clean RuAl(110), surface Al atom (bonded to 6 Ru and 3 Al, and to Ru of the adsorbate; 0.1 Å below the adsorbate-free surface's top heavy atom; one of 2 alike) beside intact adsorbed (2,4-dimethylpentadienyl)(ethylcyclopentadienyl)ruthenium, adsorbed at an areal density of 1.00/nm² | r2SCAN ΔSCF on r2SCAN+rVV10 geometries (remark: its lab check passed, but had no case like this; partly dissociated, with a bond stretched by over 18%; its calibration, in a metal, may not carry over) | Al 2p3/2 core-level binding energy (CLBE, Fermi-level reference, aligned to one measured peak): 71.71 eV
AlN(0001) surface with three F atoms per four surface Al atoms, surface Al atom (bonded to 3 N, and to C of the adsorbate; 1.9 Å below the adsorbate-free surface's top heavy atom) beside intact adsorbed SiMe3(NMe2), adsorbed at an areal density of 1.00/nm² | r2SCAN ΔSCF on r2SCAN+rVV10 geometries (remark: its lab check passed, but had no case like this; the slab has an unscreened polarization field; the slab's own field lowers the top's lines by roughly 0.55 eV against the substrate's; its calibration, in a metal, may not carry over; a bond of the surface opens) | Al 2p3/2 binding energy (referenced to the vacuum level of the adsorbate-free surface, calibrated to one measured line): 80.35 eV